With SevenNet-0 (machine-learned potential), we obtain for KLiCdSe2 (space group C2/m) a mean atomic volume of 28.9 Å³ per atom.
Calculations on rhombohedral ordered Hg₀.₅Zn₀.₅S₀.₅Se₀.₅ (space group R3m) with DFT-r2SCAN yield a mean atomic volume of 24.3 Å³ per atom.